Simulation summary

- Pt2Mo-type VNi2, single-crystalline, (100) top surface, I ∥ [010], specularity parameter p = 0 at all surfaces: r2SCAN + a Boltzmann size-effect model (remark: not checked against measurements; its bulk resistivity comes from a calculation that missed its lab check) square-wire resistivity at 295 K (5 nm wide) 27.8 μΩ cm, square-wire resistivity at 295 K (10 nm wide) 20.5 μΩ cm, square-wire resistivity at 295 K (20 nm wide) 16.9 μΩ cm
- B19 MoRh (Pmma), monocrystalline, zero surface specularity, mean over crystallographic orientations: PBEsol + a Boltzmann size-effect model (remark: not checked against measurements; its bulk resistivity comes from a calculation that missed its lab check; the lattice has imaginary phonons at 295 K in one or more functionals) square-wire resistivity at 295 K (5 nm wide) 24.1 μΩ cm, square-wire resistivity at 295 K (10 nm wide) 17.3 μΩ cm, square-wire resistivity at 295 K (20 nm wide) 13.8 μΩ cm, square-wire resistivity at 295 K (50 nm wide) 11.9 μΩ cm
- gallium (Cmcm), single-crystalline, (111) top surface, I ∥ [1-10], specularity parameter p = 0 at all surfaces: r2SCAN + a Boltzmann size-effect model (remark: not checked against measurements; the lattice has imaginary phonons at 295 K in one or more functionals) square-wire resistivity at 295 K (5 nm wide) 30.7 μΩ cm, square-wire resistivity at 295 K (10 nm wide) 20.2 μΩ cm, square-wire resistivity at 295 K (20 nm wide) 15.0 μΩ cm
- Ta2Be (I4/mcm), (111) top surface, current in that plane and perpendicular to [10-1], single crystal with fully diffuse surfaces: r2SCAN + a Boltzmann size-effect model (remark: not checked against measurements; its bulk resistivity comes from a calculation that missed its lab check) square-wire resistivity at 295 K (5 nm wide) 60.5 μΩ cm, square-wire resistivity at 295 K (10 nm wide) 46.5 μΩ cm, square-wire resistivity at 295 K (20 nm wide) 39.8 μΩ cm
- LiCu2Ge (Fm-3m), (001) top surface, current in that plane and perpendicular to [110], single crystal with fully diffuse surfaces: r2SCAN + a Boltzmann size-effect model (remark: not checked against measurements; its bulk resistivity comes from a calculation that missed its lab check) square-wire resistivity at 295 K (5 nm wide) 26.3 μΩ cm, square-wire resistivity at 295 K (10 nm wide) 16.6 μΩ cm, square-wire resistivity at 295 K (20 nm wide) 11.6 μΩ cm
- CrB-type yttrium monosilicide, single-crystalline, (111) top surface, I ∥ [1-10], specularity parameter p = 0 at all surfaces: r2SCAN + a Boltzmann size-effect model (remark: not checked against measurements; its bulk resistivity comes from a calculation that missed its lab check) square-wire resistivity at 295 K (5 nm wide) 137 μΩ cm, square-wire resistivity at 295 K (10 nm wide) 88.6 μΩ cm, square-wire resistivity at 295 K (20 nm wide) 64.5 μΩ cm
- nickel monosilicide (Pmmn), orientation-averaged, single crystal, fully diffuse surfaces, a < b: r2SCAN + a Boltzmann size-effect model (remark: not checked against measurements; its bulk resistivity comes from a calculation that missed its lab check) square-wire resistivity at 295 K (5 nm wide) 37.2 μΩ cm, square-wire resistivity at 295 K (10 nm wide) 23.4 μΩ cm, square-wire resistivity at 295 K (20 nm wide) 16.4 μΩ cm, square-wire resistivity at 295 K (50 nm wide) 12.2 μΩ cm
- LuIr3B2 (P6/mmm), (10-11) single crystal, in-plane transport perpendicular to [-12-10], fully diffuse surface scattering (p = 0): RPBE + a Boltzmann size-effect model (remark: not checked against measurements; its bulk resistivity comes from a calculation that missed its lab check; the phonons aren't converged; the lattice has imaginary phonons at 295 K in one or more functionals) square-wire resistivity at 295 K (5 nm wide) 147 μΩ cm, square-wire resistivity at 295 K (10 nm wide) 117 μΩ cm, square-wire resistivity at 295 K (20 nm wide) 102 μΩ cm
- MoPt (Pmma), monocrystalline, zero surface specularity, mean over crystallographic orientations: r2SCAN + a Boltzmann size-effect model (remark: not checked against measurements; its bulk resistivity comes from a calculation that missed its lab check) square-wire resistivity at 295 K (5 nm wide) 47.3 μΩ cm, square-wire resistivity at 295 K (10 nm wide) 33.8 μΩ cm, square-wire resistivity at 295 K (20 nm wide) 27.0 μΩ cm, square-wire resistivity at 295 K (50 nm wide) 23.1 μΩ cm
- CrB-type scandium monosilicide (Cmcm), single-crystalline, (100) top surface, I ∥ [001], specularity parameter p = 0 at all surfaces: r2SCAN + a Boltzmann size-effect model (remark: not checked against measurements; its bulk resistivity comes from a calculation that missed its lab check) square-wire resistivity at 295 K (5 nm wide) 16.3 μΩ cm, square-wire resistivity at 295 K (10 nm wide) 12.5 μΩ cm, square-wire resistivity at 295 K (20 nm wide) 10.6 μΩ cm
- TaPd2 (Immm), (011) single crystal, in-plane transport perpendicular to [100], fully diffuse surface scattering (p = 0): r2SCAN + a Boltzmann size-effect model (remark: not checked against measurements; its bulk resistivity comes from a calculation that missed its lab check) square-wire resistivity at 295 K (5 nm wide) 67.5 μΩ cm, square-wire resistivity at 295 K (10 nm wide) 47.5 μΩ cm, square-wire resistivity at 295 K (20 nm wide) 37.1 μΩ cm
- C49 zirconium disilicide, single-crystalline, (001) top surface, I ∥ [100], specularity parameter p = 0 at all surfaces: r2SCAN + a Boltzmann size-effect model (remark: not checked against measurements; its bulk resistivity comes from a calculation that missed its lab check) square-wire resistivity at 295 K (5 nm wide) 57.2 μΩ cm, square-wire resistivity at 295 K (10 nm wide) 35.9 μΩ cm, square-wire resistivity at 295 K (20 nm wide) 24.8 μΩ cm
- Li2RhAl (F-43m), monocrystalline, zero surface specularity, mean over crystallographic orientations: r2SCAN+SOC + a Boltzmann size-effect model (remark: not checked against measurements; its bulk resistivity comes from a calculation that missed its lab check) square-wire resistivity at 295 K (5 nm wide) 26.0 μΩ cm, square-wire resistivity at 295 K (10 nm wide) 16.7 μΩ cm, square-wire resistivity at 295 K (20 nm wide) 11.9 μΩ cm, square-wire resistivity at 295 K (50 nm wide) 9.16 μΩ cm
- epsilon-Au3In, (100) surface on top, [001] current flow, single-crystal, purely diffuse surfaces, a the shorter of the a and b axes: r2SCAN + a Boltzmann size-effect model (remark: not checked against measurements; its bulk resistivity comes from a calculation that missed its lab check) square-wire resistivity at 295 K (5 nm wide) 31.9 μΩ cm, square-wire resistivity at 295 K (10 nm wide) 22.8 μΩ cm, square-wire resistivity at 295 K (20 nm wide) 17.7 μΩ cm
- Ni5Al3 (Cmmm), (011) top surface, current in that plane and perpendicular to [100], single crystal with fully diffuse surfaces, with the a axis shorter than b: r2SCAN + a Boltzmann size-effect model (remark: not checked against measurements; its bulk resistivity comes from a calculation that missed its lab check) square-wire resistivity at 295 K (5 nm wide) 56.3 μΩ cm, square-wire resistivity at 295 K (10 nm wide) 36.6 μΩ cm, square-wire resistivity at 295 K (20 nm wide) 26.5 μΩ cm
- D023 zirconium trialuminide, (111)-oriented top face, current lying in the (111) plane and normal to [1-10], single-crystalline, specularity p = 0, D0_23 (Al3Zr-type): r2SCAN + a Boltzmann size-effect model (remark: not checked against measurements; its bulk resistivity comes from a calculation that missed its lab check) square-wire resistivity at 295 K (5 nm wide) 92.4 μΩ cm, square-wire resistivity at 295 K (10 nm wide) 54.1 μΩ cm, square-wire resistivity at 295 K (20 nm wide) 34.6 μΩ cm
- TiPt8 (I4/mmm), (111) single crystal, in-plane transport perpendicular to [10-1], fully diffuse surface scattering (p = 0): r2SCAN + a Boltzmann size-effect model (remark: not checked against measurements; its bulk resistivity comes from a calculation that missed its lab check) square-wire resistivity at 295 K (5 nm wide) 29.2 μΩ cm, square-wire resistivity at 295 K (10 nm wide) 20.8 μΩ cm, square-wire resistivity at 295 K (20 nm wide) 16.6 μΩ cm
- NiAs-type PtPb, monocrystalline, zero surface specularity, mean over crystallographic orientations: r2SCAN + a Boltzmann size-effect model (remark: not checked against measurements; its bulk resistivity comes from a calculation that missed its lab check) square-wire resistivity at 295 K (5 nm wide) 42.2 μΩ cm, square-wire resistivity at 295 K (10 nm wide) 29.9 μΩ cm, square-wire resistivity at 295 K (20 nm wide) 23.8 μΩ cm, square-wire resistivity at 295 K (50 nm wide) 20.3 μΩ cm
- 211 MAX phase Nb2AlC, monocrystalline, zero surface specularity, mean over crystallographic orientations: PBEsol + a Boltzmann size-effect model (remark: not checked against measurements; its bulk resistivity comes from a calculation that missed its lab check) square-wire resistivity at 295 K (5 nm wide) 68.5 μΩ cm, square-wire resistivity at 295 K (10 nm wide) 46.7 μΩ cm, square-wire resistivity at 295 K (20 nm wide) 35.8 μΩ cm, square-wire resistivity at 295 K (50 nm wide) 29.4 μΩ cm
- Mo3B2 (P4/mbm), monocrystalline, zero surface specularity, mean over crystallographic orientations: RPBE + a Boltzmann size-effect model (remark: not checked against measurements; its bulk resistivity comes from a calculation that missed its lab check) square-wire resistivity at 295 K (5 nm wide) 42.3 μΩ cm, square-wire resistivity at 295 K (10 nm wide) 32.8 μΩ cm, square-wire resistivity at 295 K (20 nm wide) 28.2 μΩ cm, square-wire resistivity at 295 K (50 nm wide) 25.6 μΩ cm
- C49 HfSi2 (Cmcm), (110) top surface, current along [001], single crystal with fully diffuse surfaces: r2SCAN + a Boltzmann size-effect model (remark: not checked against measurements; its bulk resistivity comes from a calculation that missed its lab check) square-wire resistivity at 295 K (5 nm wide) 40.0 μΩ cm, square-wire resistivity at 295 K (10 nm wide) 25.9 μΩ cm, square-wire resistivity at 295 K (20 nm wide) 18.7 μΩ cm
- Al3Ni (Pnma), (100) top surface, current along [001], single crystal with fully diffuse surfaces: r2SCAN + a Boltzmann size-effect model (remark: not checked against measurements; its bulk resistivity comes from a calculation that missed its lab check) square-wire resistivity at 295 K (5 nm wide) 40.6 μΩ cm, square-wire resistivity at 295 K (10 nm wide) 28.1 μΩ cm, square-wire resistivity at 295 K (20 nm wide) 21.5 μΩ cm
- LaNi2Si (R-3m), single-crystalline, (11-20) top surface, I ∥ [1-10-1], specularity parameter p = 0 at all surfaces: r2SCAN + a Boltzmann size-effect model (remark: not checked against measurements; its bulk resistivity comes from a calculation that missed its lab check) square-wire resistivity at 295 K (5 nm wide) 93.2 μΩ cm, square-wire resistivity at 295 K (10 nm wide) 66.1 μΩ cm, square-wire resistivity at 295 K (20 nm wide) 52.6 μΩ cm
- Pd2B (Pnnm), (001) top surface, current along [100], single crystal with fully diffuse surfaces: r2SCAN + a Boltzmann size-effect model (remark: not checked against measurements; its bulk resistivity comes from a calculation that missed its lab check) square-wire resistivity at 295 K (5 nm wide) 38.6 μΩ cm, square-wire resistivity at 295 K (10 nm wide) 23.6 μΩ cm, square-wire resistivity at 295 K (20 nm wide) 16.2 μΩ cm
- Pd2Be (I4/mmm), (111) top surface, current in that plane and perpendicular to [1-10], single crystal with fully diffuse surfaces: r2SCAN + a Boltzmann size-effect model (remark: not checked against measurements; its bulk resistivity comes from a calculation that missed its lab check) square-wire resistivity at 295 K (5 nm wide) 26.8 μΩ cm, square-wire resistivity at 295 K (10 nm wide) 15.6 μΩ cm, square-wire resistivity at 295 K (20 nm wide) 10.0 μΩ cm
- θ-CuGa2, (101) single crystal, in-plane transport perpendicular to [010], fully diffuse surface scattering (p = 0): r2SCAN + a Boltzmann size-effect model (remark: not checked against measurements; its bulk resistivity comes from a calculation that missed its lab check) square-wire resistivity at 295 K (5 nm wide) 33.9 μΩ cm, square-wire resistivity at 295 K (10 nm wide) 21.2 μΩ cm, square-wire resistivity at 295 K (20 nm wide) 14.8 μΩ cm
- hcp Mg (P63/mmc), (10-11) top surface, current along [-12-10], single crystal with fully diffuse surfaces: r2SCAN + a Boltzmann size-effect model (remark: not checked against measurements) square-wire resistivity at 295 K (5 nm wide) 20.7 μΩ cm, square-wire resistivity at 295 K (10 nm wide) 12.8 μΩ cm, square-wire resistivity at 295 K (20 nm wide) 8.73 μΩ cm
- D0a MoNi3, (111) top surface, in-plane current perpendicular to [10-1], single crystal, fully diffuse surfaces, setting with a < b: r2SCAN + a Boltzmann size-effect model (remark: not checked against measurements; its bulk resistivity comes from a calculation that missed its lab check) square-wire resistivity at 295 K (5 nm wide) 37.8 μΩ cm, square-wire resistivity at 295 K (10 nm wide) 29.3 μΩ cm, square-wire resistivity at 295 K (20 nm wide) 25.0 μΩ cm
- diplatinum silicide (I4/mmm), monocrystalline, zero surface specularity, mean over crystallographic orientations: r2SCAN+SOC + a Boltzmann size-effect model (remark: not checked against measurements; its bulk resistivity comes from a calculation that missed its lab check) square-wire resistivity at 295 K (5 nm wide) 35.5 μΩ cm, square-wire resistivity at 295 K (10 nm wide) 20.7 μΩ cm, square-wire resistivity at 295 K (20 nm wide) 13.0 μΩ cm, square-wire resistivity at 295 K (50 nm wide) 8.29 μΩ cm
- L21 ScCu2In, monocrystalline, zero surface specularity, mean over crystallographic orientations: RPBE + a Boltzmann size-effect model (remark: not checked against measurements; its bulk resistivity comes from a calculation that missed its lab check) square-wire resistivity at 295 K (5 nm wide) 43.6 μΩ cm, square-wire resistivity at 295 K (10 nm wide) 29.4 μΩ cm, square-wire resistivity at 295 K (20 nm wide) 22.2 μΩ cm, square-wire resistivity at 295 K (50 nm wide) 18.1 μΩ cm
- Ti2AlC MAX phase, (0001) single crystal, in-plane transport perpendicular to [11-20], fully diffuse surface scattering (p = 0): r2SCAN + a Boltzmann size-effect model (remark: not checked against measurements; its bulk resistivity comes from a calculation that missed its lab check) square-wire resistivity at 295 K (5 nm wide) 20.8 μΩ cm, square-wire resistivity at 295 K (10 nm wide) 15.1 μΩ cm, square-wire resistivity at 295 K (20 nm wide) 11.8 μΩ cm
- Mg2Rh (I4/mmm), monocrystalline, zero surface specularity, mean over crystallographic orientations: r2SCAN + a Boltzmann size-effect model (remark: not checked against measurements; its bulk resistivity comes from a calculation that missed its lab check) square-wire resistivity at 295 K (5 nm wide) 31.9 μΩ cm, square-wire resistivity at 295 K (10 nm wide) 19.1 μΩ cm, square-wire resistivity at 295 K (20 nm wide) 12.5 μΩ cm, square-wire resistivity at 295 K (50 nm wide) 8.56 μΩ cm